DFT results

CuAl2 (space group I4/mmm) / EAM (force field) / C44: 50.53 GPa / ν_H: 0.337; vs experiment: CuAl2 (I4/mcm): Poisson's ratio = 0.34
Sc2AgCu2 (space group I4/mmm) / MACE-MPA-0 (machine-learned potential) / C44: 49.82 GPa / ν_H: 0.306 / aggregate compressional wave velocity V_P: 4.561 km s⁻¹ / transverse acoustic velocity v_T in polycrystalline form: 2.410 km s⁻¹ / Debye temperature from elastic constants: 309.7 K
Sc4ZrN5 (space group I4/m), on the lattice of Y4ZrN5 / PET-OMAD-S (machine-learned potential) / C44: 145.2 GPa / ν_H: 0.156 / aggregate compressional wave velocity V_P: 7.500 km s⁻¹ / transverse acoustic velocity v_T in polycrystalline form: 4.787 km s⁻¹ / Debye temperature from elastic constants: 655.8 K
In4AlP4As (space group R3m) / PET-OMAD-S+D3(BJ) (machine-learned potential) / C44: 26.37 GPa / ν_H: 0.312 / Vickers hardness (empirical model): 4.593 GPa / aggregate compressional wave velocity V_P: 4.865 km s⁻¹ / transverse acoustic velocity v_T in polycrystalline form: 2.543 km s⁻¹ / Debye temperature from elastic constants: 292.9 K
In5Ga2ScN8 (space group P3m1) / MACE-MPA-0 (machine-learned potential) / C44: 47.40 GPa / ν_H: 0.303 / aggregate compressional wave velocity V_P: 5.629 km s⁻¹ / transverse acoustic velocity v_T in polycrystalline form: 2.991 km s⁻¹ / Debye temperature from elastic constants: 405.1 K
Si5CSn4 (space group R3m) / PET-OMAD-S (machine-learned potential) / C44: 29.18 GPa / ν_H: 0.290 / Vickers hardness (empirical model): 5.172 GPa / aggregate compressional wave velocity V_P: 5.075 km s⁻¹ / transverse acoustic velocity v_T in polycrystalline form: 2.759 km s⁻¹ / Debye temperature from elastic constants: 321.5 K
ScCu2Ni2In (space group P-4m2) / PET-OMat-S (machine-learned potential) / C44: 62.37 GPa / ν_H: 0.312 / aggregate compressional wave velocity V_P: 4.920 km s⁻¹ / transverse acoustic velocity v_T in polycrystalline form: 2.570 km s⁻¹ / Debye temperature from elastic constants: 353.6 K
Zn3Hg2STe4 (space group R3m) / r2SCAN / C44: 17.17 GPa / ν_H: 0.331 / aggregate compressional wave velocity V_P: 3.328 km s⁻¹ / transverse acoustic velocity v_T in polycrystalline form: 1.673 km s⁻¹ / Debye temperature from elastic constants: 181.1 K
VNb7 (space group P4/mmm) / GFN1-xTB (tight binding) / C44: 58.78 GPa / ν_H: 0.347 / aggregate compressional wave velocity V_P: 4.681 km s⁻¹ / transverse acoustic velocity v_T in polycrystalline form: 2.265 km s⁻¹ / Debye temperature from elastic constants: 291.2 K
Hf2MoPb (space group P4/mmm) / MACE-MPA-0 (machine-learned potential) / C44: 45.56 GPa / ν_H: 0.355 / aggregate compressional wave velocity V_P: 3.349 km s⁻¹ / transverse acoustic velocity v_T in polycrystalline form: 1.586 km s⁻¹ / Debye temperature from elastic constants: 193.5 K
BaRh3Pb2 (space group P6/mmm) / PET-OMAD-S (machine-learned potential) / C44: 57.28 GPa / ν_H: 0.285 / aggregate compressional wave velocity V_P: 3.923 km s⁻¹ / transverse acoustic velocity v_T in polycrystalline form: 2.151 km s⁻¹ / Debye temperature from elastic constants: 255.7 K
LiTiCoSn (space group F-43m) / optPBE-vdW / C44: 74.79 GPa / ν_H: 0.264 / aggregate compressional wave velocity V_P: 5.537 km s⁻¹ / transverse acoustic velocity v_T in polycrystalline form: 3.134 km s⁻¹ / Debye temperature from elastic constants: 427.1 K